{"compound": "B4As3P", "space_group": "I-42m", "method": "r2SCAN meta-GGA", "E_f [eV/atom]": -0.2}
{"compound": "tetragonal Be2N2Sr", "space_group": "#140", "method": "r2SCAN meta-GGA", "E_f [eV/atom]": -1.2}
{"compound": "triclinic Cl31NaRe8Se8Te8", "space_group": "#1", "method": "HSE06+D3", "E_f [eV/atom]": -0.7}
{"compound": "tetragonal AlCsTe2", "space_group": "#140", "method": "r2SCAN+rVV10", "E_f [eV/atom]": -1.0}